DFT results

We ran HSE06 ΔSCF on r2SCAN+rVV10 geometries on an F atom (bonded to In of the surface) of reacted SF6 (split into F3S (with no bond to the surface), F (on In), F (on As) and F (on Ga)) on clean In0.5Ga0.5As(110) surface (surface concentration Γ = 0.69 nm⁻²) (remark: not checked against measurements; the alloy is an ordered stand-in; other products may be lower) and found that its F 1s XPS chemical shift referenced to the F atom bonded to S in the free SF6 molecule is -5.80 eV. We ran rev-vdW-DF2 on AlHCl adsorbed on Al/Ru-terminated RuAl(110) (remark: this method missed its lab check) and found that its energy of formation from Al(s) and HCl(g) is -3.34 eV. When a Hf atom (bonded to 6 O at 2.01 to 2.31 Å and 1 F at 2.08 Å; bonded to the added F; 2.7 Å into the orthorhombic Hf0.5Zr0.5O2 from the electrode's outer plane that the polarization points towards) at F on O's site (3.8 Å into the orthorhombic Hf0.5Zr0.5O2 from the electrode's outer plane that the polarization points towards) in a stack of o-phase Hf0.5Zr0.5O2 MIM stack (TiN(111) electrodes, O excess of 5.6 atoms nm⁻²) is calculated with LAK ΔSCF on r2SCAN geometries (remark: atoms' shifts narrowly missed their lab check; one small model of the interface; the oxide has a head-to-head domain wall; without the defect, a final state screened by an electron from the metal, up to 1 eV under the poorly screened one; a final state screened by an electron from the metal, up to 1 eV under the poorly screened one; the frozen core made Hf's shifts 21% too large in test molecules), the Hf 4f binding energy shift with respect to the same atom without the defect is -0.09 eV. We ran RPBE ΔSCF on r2SCAN+rVV10 geometries on a surface W atom (bonded to H and 10 W, and to Si of the adsorbate; level with the adsorbate-free surface's top heavy atom; one of 2 alike) beside reacted SiH3Cl (split into SiH3 (on W) and Cl (on W)) on bare W(110) (coverage 0.88 per nm²) (remark: its lab check passed, but had no case like this; other products may be lower) and found that its W 4f7/2 BE (vs. E_F, one-point calibration to experiment) is 31.07 eV and its W 4f7/2 CLS relative to the substrate component is -0.32 eV. When a Ga atom (neighbours O at 1.88, 1.93, 2.04 and 2.19 Å; H at 1.71 Å; nearest metal Ga at 2.67 Å; 1.71 Å from the defect) at an O vacancy holding one H (charge 0; as H on metal; the missing O was bonded to 2 Ga and 1 Zn; nearest metals Ga at 1.8 Å, Zn at 2.0 Å, Ga at 2.2 Å, Ga at 2.6 Å and Ga at 2.8 Å) in a-GaZnO (Ga:Zn = 5:1) is calculated with r2SCAN (remark: not checked against measurements; a learned potential made the glass; it may ionize in a larger cell; this method's Ga and In couplings were 30 to 70% too small in two measured radicals; the isotropic part lacks core polarization; this form is never the stable one in HSE06), the isotropic average Tr(A)/3 of the ⁶⁹Ga hyperfine tensor is 399 MHz, the principal hyperfine parameter A_ii(⁶⁹Ga), smallest by absolute value is 377 MHz, the principal ⁶⁹Ga hyperfine coupling constant of intermediate magnitude is 378 MHz and the largest-magnitude principal value of the ⁶⁹Ga hyperfine tensor is 443 MHz. When an ordered monolayer of the thiol C11H25NS (R-SH → RS* + ½ H2, R = 11-aminoundecyl) on pristine (111) facet of Al (2-molecule cell, 4.15 molecules/nm²) is calculated with rev-vdW-DF2 (remark: this kind of calculation missed its lab check; such changes were mostly too negative; a thicker slab binds a little more weakly), the ΔΦ is -1.45 eV. We ran RPBE//rev-vdW-DF2 on CH3CH2CH2(ads) → CH3CH2CH(ads) + H(ads) on the Ir(100) surface and found that its activation energy from the adsorbed reactant is 0.18 eV. We ran r2SCAN on an O atom (bonded to 1 In and 3 Zn at 1.95 to 2.19 Å) in a-InZnO (In:Zn = 2:1) (no defects, quench #4) (remark: such values missed their lab check; a learned potential made the glass) and found that its C_Q(¹⁷O) is 3.30 MHz and its η_Q is 0.32.